Calculated properties

r²SCAN+rVV10 run on polar orthorhombic (Pca21) HfO2 with Te on 3.12% of the cation sites, stress-free, one quasi-random Hf31TeO64 cell, lowest unconstrained path found for polarization reversal in 32 formula units (remark: not checked against measurements) finished: barrier height for polarization switching = 64.9 meV per formula unit